First-principles data

Q: What does r2SCAN+rVV10//rev-vdW-DF2 give for ZrCl2 adsorbate on D0₂₃-type ZrAl3(110), Al termination (remark: the same calculation in rev-vdW-DF2 missed its lab check)?
A: The E_f [reference phases: Zr(s), HCl(g), H2(g)] is -4.27 eV.

Task: estimate the rev-vdW-DF2 result for the band of the antisymmetric stretch of H bonded to Ge and Si (one mode per cell) at the reacting site after the step Ge2H6(g) → Ge2H5* + H* (at neighbouring atoms of two dimers in one row (bare Si and bare Ge)) on pristine Si(001)(2×1) (supercell cross-section 2.4 nm²) (remark: not checked against measurements; the product may have lower forms).
Answer: integrated IR absorption intensity per cell, polarised along the surface normal 180 km/mol

Task: estimate the PBEsol on HSE06 geometries result for the point defect Pt_Zr in monoclinic zirconium dioxide (charge -3, spin 1/2, about C1 symmetry, nucleus: Zr with 7 O at 2.08 to 2.31 Å and 1 Pt at 2.79 Å, 2.79 Å from the atom with the most spin) (remark: hardly checked against measurements for such a metal; this charge is never the stable one; the isotropic part lacks core polarization).
Answer: anisotropic component (A∥ − A_iso)/2 of the ⁹¹Zr hyperfine tensor -0.56 MHz

Task: estimate the harmonic transition-state theory on RPBE//rev-vdW-DF2 result for the reaction Ru(Me-amd)* → Ru(CH3NC(CH3)NCH2)* + H* on Al/Ru-terminated RuAl(110) (Me-amd: N,N'-dimethylacetamidinate).
Answer: log10 k_fwd (s⁻¹) at 200 °C -2.2, log10 k_fwd (s⁻¹) at 300 °C 0.0, log10 k_fwd (s⁻¹) at 400 °C 1.5 and log10 k_b (s⁻¹ per site, unit coverages) at 300 °C 2.0

Task: estimate the ωB97M-V/SMD//B3LYP-D4 result for aqueous peracetic acid with HF oxidizing the Ge-Ge bond of the germanium model cluster Ge(GeH3)3-GeH3 (one-step oxidation by 1 molar preassociated etchant with 3 added explicit waters) (remark: this method missed its lab check; probably too high, as this functional overestimates saddles with a long O-O bond).
Answer: transition-state Gibbs free energy relative to separated reactants, formation of 2 Ge-O bonds with Ge-Ge and O-O cleavage at 25 °C 151.5 kJ mol⁻¹

Task: estimate the G0W0@ωB97X-D3(BJ)//ωB97X-D3(BJ) result for gaseous BCl(NMe2) (name: chloro(dimethylamido)boron) (remark: not checked against measurements).
Answer: binding energy of occupied level 1 counted down from the HOMO, degenerate levels counted once 8.1 eV, binding energy of occupied level 2 counted down from the HOMO, degenerate levels counted once 10.0 eV, binding energy of occupied level 3 counted down from the HOMO, degenerate levels counted once 11.9 eV, binding energy of occupied level 4 counted down from the HOMO, degenerate levels counted once 12.3 eV, binding energy of occupied level 5 counted down from the HOMO, degenerate levels counted once 12.5 eV and binding energy of occupied level 6 counted down from the HOMO, degenerate levels counted once 13.8 eV

Q: What does r2SCAN+rVV10 give for the reaction RuCp2 → Ru(C5H5)* + C5H5* (dissociative adsorption) on Ru(0001) surface, no adsorbates or surface termination groups (periodic surface cell, 1.01 nm²) (remark: this method missed its lab check on barriers; a higher saddle may lie on the way; crowded by its periodic images; the saddle covers only a later part of the step; the saddle covers only part of the step; the saddle may be that of another motion)?
A: The reverse reaction barrier is 0.75 eV.

Q: What does ωB97M-V//r2SCAN+rVV10 give for O3 on β-Si3N4(0001) with 6.0 Cl and 6.0 NH per nm² (coverage 0.67 per nm², reacted: O3Cl (with Cl from the surface, on Si)) (remark: not checked against measurements; other products may be lower)?
A: The ΔE_ads, reactive, from the gas phase (exothermic < 0) is -0.61 eV.

Task: estimate the G0W0@ωB97X-D3(BJ)//ωB97X-D3(BJ) result for gaseous Y(NMe2)3 (name: tris(dimethylamido)yttrium) (remark: not checked against measurements).
Answer: binding energy of occupied level 7 counted down from the HOMO, degenerate levels counted once 13.4 eV, binding energy of occupied level 8 counted down from the HOMO, degenerate levels counted once 14.6 eV, binding energy of occupied level 9 counted down from the HOMO, degenerate levels counted once 15.0 eV, binding energy of occupied level 10 counted down from the HOMO, degenerate levels counted once 15.7 eV, binding energy of occupied level 11 counted down from the HOMO, degenerate levels counted once 19.4 eV and binding energy of occupied level 12 counted down from the HOMO, degenerate levels counted once 22.4 eV

Task: estimate the PBE0-D3(BJ)/SMD//B3LYP-D4 result for the aqueous cleavage of the Ga-N bond of GaF2(H2O)-NHGa(OH)2(H2O) (a cluster model of GaN) by HF (3 further explicit waters, etchant at 1 mol/L, a path on which the metal first binds the new group) (remark: this method missed its lab check; includes the metal's uptake of water; the metal may hold too few waters; forms with a further bridge, which can be much lower, were left out).
Answer: reactant-complex free energy at 25 °C, referenced to the free reactants -14.8 kJ mol⁻¹, G(TS1) − G(separated reactants) for Ga–F bond formation with H transfer at 25 °C 0.5 kJ mol⁻¹, ΔG(separated reactants → intermediate) at 25 °C, with the bond still intact and a new ligand other than water on the metal -24.4 kJ mol⁻¹, ΔG(separated reactants → TS2) for Ga–N bond cleavage with transfer of hydrogen at 25 °C 47.0 kJ mol⁻¹ and Gibbs free energy change from the separated reactants to the product complex at 25 °C -39.9 kJ mol⁻¹

Task: estimate the r2SCAN+rVV10 result for the reaction Si2H6(g) → SiH3* + SiH3* (dissociative adsorption; SiH3 goes to the N atom and SiH3 to the Al atom) at two bonded surface atoms (bare Al and bare N) on clean (11-20)-oriented AlN surface (slab area 1.07 nm² per cell) (remark: not checked against measurements).
Answer: binding energy of the reactant to the surface (negative if bound) -1.76 eV and reaction energy ΔE (separated reactants → product) -2.26 eV

Task: estimate the G0W0@ωB97X-D3(BJ)//ωB97X-D3(BJ) result for gaseous MnCl(CO)3 (name: tricarbonylchloromanganese) (remark: not checked against measurements).
Answer: binding energy of occupied level 1 counted down from the HOMO, degenerate levels counted once 9.3 eV, binding energy of occupied level 2 counted down from the HOMO, degenerate levels counted once 9.4 eV, binding energy of occupied level 3 counted down from the HOMO, degenerate levels counted once 11.5 eV, binding energy of occupied level 4 counted down from the HOMO, degenerate levels counted once 12.6 eV, binding energy of occupied level 5 counted down from the HOMO, degenerate levels counted once 15.3 eV and binding energy of occupied level 6 counted down from the HOMO, degenerate levels counted once 16.4 eV

Task: estimate the DLPNO-CCSD(T)/CBS//B3LYP-D4 plus ωB97M-V/SMD solvation result for Ge–O bond cleavage in GeH2(SiH3)-OH (a cluster model of SiGe) by F⁻ in aqueous solution (microsolvated by 3 extra waters, 1 mol/L etchant, associative route) (remark: this method missed its lab check; no saddle was found, so a constrained structure stands in for it).
Answer: Gibbs free energy of the first transition state (Ge-F bond formation) relative to the separated reactants at 25 °C 71.4 kJ mol⁻¹ and ΔG(separated reactants → TS2) for Ge–O bond cleavage with transfer of hydrogen at 25 °C 92.8 kJ mol⁻¹

Task: estimate the r2SCAN+rVV10 result for the ligand transfer O* + BF3 → O-BF2* + F*, which hands F to a top Hf atom (originally bonded to 5 O) on clean amorphous HfO2 surface (1.19 nm^2 surface supercell) (remark: not checked against measurements; one patch of a glass that a learned potential made).
Answer: reaction energy relative to the separated reactants -2.73 eV and ΔE_rxn (separated reactants → product, most favourable site found) -3.52 eV

Task: estimate the r2SCAN result for a Ga atom (bonded to 4 O; 3.03 Å from the defect) at an O vacancy (charge 0; the missing O was bonded to 1 Ga and 3 Zn; nearest metals Zn at 1.4 Å, Zn at 1.8 Å, Zn at 1.9 Å, Ga at 3.0 Å and Zn at 3.4 Å) in amorphous ternary oxide containing gallium and zinc in a mole ratio of 1 to 5 (remark: not checked against measurements; a learned potential made the glass; includes a lasting rearrangement of the glass; with the core hole its sign may differ).
Answer: initial-state Ga 1s binding energy relative to the average for gallium in the defect-free film 0.14 eV and defect-induced initial-state shift in the Ga 1s binding energy of the same atom 0.10 eV

Task: estimate the LDA result for polar orthorhombic (Pca21) ZrO2 with N on 3.12% of the anion sites and compensating vacancies on 1.56% of the O sites (in-plane lattice fixed to that of the (001)-oriented polar phase under +2% biaxial strain, own lowest-energy orientation, Zr32O61N2 supercell) (remark: not checked against measurements).
Answer: min(a_pc, b_pc, c_pc) 4.953 angstrom, intermediate pseudocubic lattice constant 5.120 angstrom and longest pseudocubic lattice parameter 5.312 angstrom

Q: What does rev-vdW-DF2 give for interstitial W inside the layer in free-standing monolayer WSi2N4 (remark: the same atoms are lower as another defect; not checked against measurements)?
A: The defect formation energy in the neutral charge state, with the W chemical potential set by bcc W is 9.82 eV.

Q: What does rev-vdW-DF2 give for SiI3N(C(CH3)(NCH(CH3)2))(CH(CH3)2) adsorbed on Ni/Si-terminated NiSi(010) (axes b < a < c) (remark: the surface itself rearranges; a lower, chelated state may have been missed)?
A: The closest I(ads)–Ni(surf) contact is 2.62 angstrom, the closest I(ads)–Si(surf) contact is 2.78 angstrom, the longest carbon-carbon bond length in the adsorbate is 1.53 angstrom, the maximum C–N bond distance in the adsorbate is 1.51 angstrom, the d(N–Si) in the adsorbate is 1.71 angstrom and the maximum Si–I bond distance in the adsorbate is 2.64 angstrom.

Q: What does RPBE give for Mg grain-boundary diffusion in fcc Ir along the Σ5 (210)[001] symmetric tilt boundary (remark: the same calculation in r2SCAN missed its lab check)?
A: The energy of substitutional Mg above the most favourable Mg configuration there is 0.00 eV, the energy of the Mg–vacancy complex on Ir sites above the most stable Mg configuration there is 0.70 eV and the energy of interstitial or interstitialcy Mg above the most favourable Mg configuration there is 1.59 eV.

Q: What does HSE06+D3(BJ) + transition-state theory with a kT/h prefactor give for an O DB with two Hf back bonds near the amorphous HfO2/monolayer MoS2 interface (1.2 Å into the amorphous HfO2 from interface 1, total charge 0, reaction: O-H → bare O + H on a nearby anion) (remark: one path at one site in one model; not checked against measurements)?
A: The base-10 logarithm of the zero-point-corrected forward rate in s⁻¹ at 125 °C is 2.5 and the base-10 logarithm of the zero-point-corrected forward rate in s⁻¹ at 400 °C is 7.0.

Task: estimate the PBEsol result for tetragonal (P42/nmc) Hf0.5Zr0.5O2 with Zn on 3.12% of the cation sites and compensating vacancies on 1.56% of the O sites (clamped to the polar phase's (111) plane at -2% biaxial strain, in its own lowest orientation, one quasi-random Zr16Hf15ZnO63 cell) (remark: the same calculation in r2SCAN+rVV10 missed its lab check; the tetragonal cell is distorted, and is tetragonal only on average).
Answer: energy relative to the polar o-phase (Pca2_1) film 8.1 meV per formula unit

Task: estimate the HSE06 on r2SCAN geometries result for a Ga atom (bonded to 4 O; 3.22 Å from the defect) at an O vacancy holding one H (charge +1; as H on metal; the missing O was bonded to 1 In and 2 Ga; nearest metals Ga at 1.7 Å, In at 2.1 Å, Ga at 2.3 Å, Ga at 3.2 Å and Ga at 3.4 Å) in amorphous In-Ga oxide (In:Ga = 1:5) (remark: such values missed their lab check; a learned potential made the glass).
Answer: ⁷¹Ga quadrupole coupling constant (C_Q) -6.8 MHz

Task: estimate the r2SCAN+rVV10 result for dual cation-doped m-ZrO2 (P21/c) with La on 3.12% and Sc on 3.12% of cation sites and charge-compensating vacancies on 1.56% of O sites (0 GPa, Zr30LaScO63 quasirandom supercell, single configuration).
Answer: mean Bader charge on La atoms 2.13 e, mean Bader charge on Zr atoms 2.68 e, mean Bader charge on Sc atoms 2.13 e and mean Bader charge on O atoms -1.34 e

Q: What does G0W0@ωB97X-D3(BJ)//ωB97X-D3(BJ) give for gaseous tBu-dad (name: 1,4-di-tert-butyl-1,4-diazabutadiene)?
A: The binding energy of occupied level 1 counted down from the HOMO, degenerate levels counted once is 9.4 eV, the binding energy of occupied level 2 counted down from the HOMO, degenerate levels counted once is 9.6 eV, the binding energy of occupied level 3 counted down from the HOMO, degenerate levels counted once is 10.0 eV, the binding energy of occupied level 4 counted down from the HOMO, degenerate levels counted once is 11.7 eV, the binding energy of occupied level 5 counted down from the HOMO, degenerate levels counted once is 12.2 eV and the binding energy of occupied level 6 counted down from the HOMO, degenerate levels counted once is 12.8 eV.